compound, system, method, remark, infrared intensity per cell for polarization perpendicular to the surface [km/mol]
α-cristobalite SiO₂(101) surface with 4.9 single silanol groups per nm², "band of the rock of CH2 bonded to C and Si (mixed with the antisymmetric Si-O stretch of O bonded to C and Si; one mode per cell) at the reacting site after the step O-H* + Si(nPr)(OMe)3 → O-Si(nPr)(OMe)2* + MeOH, 1.6 nm² cell", rev-vdW-DF2, "not checked against measurements; the product may have lower forms; less sure, as it couples to atoms that were held", 0.9
otherwise H-covered Si(110), "band of the Ge-H stretch of GeH bonded to Ge and two Si (one mode per cell) at the reacting site after the step SiH3CH3(g) → SiH2CH3* + H* (at two bonded surface atoms (bare Ge and bare Ge)), 1.3 nm² cell", DFT-PBEsol, not checked against measurements; the product may have lower forms, 11